{"compound": "α-cristobalite SiO2(101) with 4.9 single silanols per nm²", "system": "etch step (*O)3Si(OH) + HI(g) → (*O)3SiI + H2O(g) (HI replacing OH), 1.63 nm² cell", "method": "transition-state theory on r²SCAN+rVV10", "remark": "this method missed its lab check on barriers", "log10 of the rate per vacant site in s⁻¹ for barrier crossing from the gas phase, 1 Torr and 25 °C": -11.4, "log10 of the rate per vacant site in s⁻¹ for barrier crossing from the gas phase, 1 Torr and 250 °C": -5.7, "log10 of the rate per vacant site in s⁻¹ for barrier crossing from the gas phase, 1 Torr and 600 °C": -2.6, "log10(k/s⁻¹) from the adsorbed state at 25 °C": -5.5, "log10(k/s⁻¹) from the adsorbed state at 250 °C": 2.1, "log10(k/s⁻¹) from the adsorbed state at 600 °C": 6.1}
{"compound": "hydrogen-passivated silicon (110) surface", "system": "reaction Si2H6(g) + H* → SiH3* + SiH4(g) (exchange with a surface group; the molecule's Si atom gives one of its own H atoms to the leaving group, and takes the surface's) at a surface Si atom, 1.25 nm² cell", "method": "transition-state theory on r²SCAN+rVV10", "remark": "not checked against measurements", "log₁₀ of the rate of crossing the barrier from the gas, per free site, in s⁻¹, at p = 1 Torr and T = 400 °C": -9.4, "log₁₀ of the rate of crossing the barrier from the gas, per free site, in s⁻¹, at p = 1 Torr and T = 600 °C": -6.5, "log₁₀ of the rate of crossing the barrier from the gas, per free site, in s⁻¹, at p = 1 Torr and T = 800 °C": -4.6, "log₁₀ of the rate of crossing the barrier from the gas, per free site, in s⁻¹, at p = 1 Torr and T = 1000 °C": -3.3, "log10(k/s⁻¹) from the adsorbed state at 400 °C": -1.1}